First-principles data

the reaction MoO2(acac)* → MoO2* + acac* on Mo(321), acac: acetylacetonate by harmonic transition-state theory on RPBE//rev-vdW-DF2 (remark: a lower path, on which other bonds change too, may exist; a much lower path may exist) → lg(k_fwd/s⁻¹) at 200 °C 1.7, lg(k_fwd/s⁻¹) at 300 °C 4.0, lg(k_fwd/s⁻¹) at 400 °C 5.6, log10 of the reverse rate constant in s⁻¹ at 300 °C, per site at unit coverages -5.1